Computed values

Compound  Symmetry  Case  Functional  Remark  Result
4H-CSi  -  substitutional Pt on the Si site, lattice site of multiplicity 2 and Wyckoff letter b, bonded to 4 C, bond lengths averaging 1.89 Å  DD-RSH-CAM  -  maximum stable charge state 2 e; lowest stable charge state -2 e
Si  -  substitutional Hf impurity  DD-RSH-CAM  a charge may not be stable  maximum stable charge state 2 e
2H-MoSe₂  -  Cu interstitial defect  DD-RSH-CAM  a lower state may be missing; this method missed its lab check  maximum stable charge state 1 e; lowest stable charge state 0.00 e
zincblende CdS  F4̄3m  substitutional Zr on the Cd site  r2SCAN with HSE06 band edges  a further charge may be stable  maximum stable charge state 2 e; lowest stable charge state 0.00 e
2H-MoTe₂  P6₃/mmc  F interstitial defect  r2SCAN+rVV10 with HSE06 band edges  a lower state may be missing  maximum stable charge state 1 e; lowest stable charge state -1 e
cuprite (Cu₂O)  -  substitutional Si on the O site  r2SCAN with HSE06 band edges  a charge may not be stable  maximum stable charge state 2 e; lowest stable charge state -2 e
In3AlAs4  P-43m  Mo on In's site, an ordered alloy  r2SCAN+rVV10 with HSE06 band edges  a further charge may be stable  maximum stable charge state 1 e; lowest stable charge state 0.00 e
monoclinic O₂Zr  P2₁/c  substitutional F on the O site, substitutional on Wyckoff letter e (multiplicity 4), CN(Zr) = 3, CN(O) = 1, overall mean neighbour distance 2.21 Å  DFT-HSE06  a lower state may be missing; a further charge may be stable; this method missed its lab check  maximum stable charge state 1 e; lowest stable charge state 0.00 e